Simulation summary

| Compound | Symmetry | Functional | Calculated band gap [eV] |
|---|---|---|---|
| K5AgBr6 | C2/m | HSE06 | 4.40 |